C4 Mo1 Ta2 W1 (space group Amm2), neutral carbon vacancy (next to 2 Mo, 3 Ta and 1 W), simulation box of 24 atoms by DFT-r2SCAN => density of states within about 0.4 eV of the Fermi level 0.455 states/eV per atom
Al9 Nb1 Ta1 Ti1 (space group Fmm2), neutral aluminum vacancy (next to 8 Al, 2 Ta and 2 Ti), simulation box of 36 atoms by DFT-r2SCAN => density of states within about 0.4 eV of the Fermi level 0.357 states/eV per atom
Mn1 O4 V1 (space group Cmmm), neutral manganese vacancy, simulation box of 24 atoms by DFT (LDA) => density of states within about 0.4 eV of the Fermi level 0.274 states/eV per atom, spin polarisation near the Fermi level 44.73 %, net spin moment of the cell 8.989 μB, largest spin moment on one atom 2.545 μB
Mo3 Re1 S5 Se3 (space group Pm), arsenic substitutional on selenium (site 2 of 3), 1/6 substitution by DFT (LDA) (remark: doubtful) => density of states within about 0.4 eV of the Fermi level 0.186 states/eV per atom
rock-salt vanadium carbide by r2SCAN+rVV10 => density of states within about 0.4 eV of the Fermi level 0.546 states/eV per atom
Ge4 Si1 Sn3 (space group P4̄3m), aluminum substitutional on tin, 1/12 substitution by DFT-PBE (remark: doubtful) => density of states within about 0.4 eV of the Fermi level 0.123 states/eV per atom
C1 N1 Nb1 Ta1 (space group P3m1), neutral interstitial nitrogen, simulation box of 36 atoms by DFT-r2SCAN => density of states within about 0.4 eV of the Fermi level 0.384 states/eV per atom
A15 Ti₃Sb by DFT-PBE (remark: doubtful: the average over energy may be far from the value at the Fermi level itself, and can even change the other way) => density of states within about 0.4 eV of the Fermi level 1.518 states/eV per atom
Bi2 Si1 Zn1 (space group I4̄2d) by DFT-r2SCAN => density of states within about 0.4 eV of the Fermi level 0.058 states/eV per atom
Ir1 Pt1 Si2 (space group Pmn2₁) by AM05 (remark: doubtful: the average over energy may be far from the value at the Fermi level itself, and can even change the other way) => density of states within about 0.4 eV of the Fermi level 0.150 states/eV per atom
N3 Ti1 Zr2 (space group I4/mmm), neutral titanium vacancy, simulation box of 30 atoms by DFT-PBE => density of states within about 0.4 eV of the Fermi level 0.294 states/eV per atom
L12 ScAl3 (space group Pm-3m), Ti substituting for Sc, 6.25% Ti by DFT-r2SCAN => density of states within about 0.4 eV of the Fermi level 0.305 states/eV per atom